DFT results

We ran r²SCAN+rVV10 on a Cl atom (bonded to Ga; accepting an H bond from N; one of 3 alike) of intact adsorbed GaCl3 on β-Si3N4 (0001) facet functionalized with NH2 at 6.0/nm² and NH at 6.0/nm² (surface coverage 0.67 nm⁻²) and found that its Cl–Ga bond length is 2.17 Å, its hydrogen-bond distance to the H of the donor N–H group is 2.60 Å and its vertical position with respect to the top non-H surface atom prior to adsorption is 2.5 Å.
We ran r²SCAN+rVV10 on a Cl atom (bonded to Ga of the surface) of reacted SiCl4 (split into Cl3Si (on As) and Cl (on Ga)) on bare GaAs(110) (coverage 0.74 per nm²) (remark: other products may be lower) and found that its adsorbate–substrate bond distance d(Cl–Ga) is 2.18 Å and its vertical position with respect to the top non-H surface atom prior to adsorption is 1.6 Å.
When a Cl atom (bonded to Ga of the surface) of reacted Si2Cl6 (split into Cl5Si2 (on O and Zn) and Cl (on Ga)) on clean amorphous InGaZnO4 (surface coverage 0.86 nm⁻²) is calculated with r²SCAN+rVV10 (remark: one small patch, and a learned potential made the glass; other products may be lower), the adsorbate–substrate bond distance d(Cl–Ga) is 2.14 Å and the vertical position with respect to the top non-H surface atom prior to adsorption is 0.8 Å.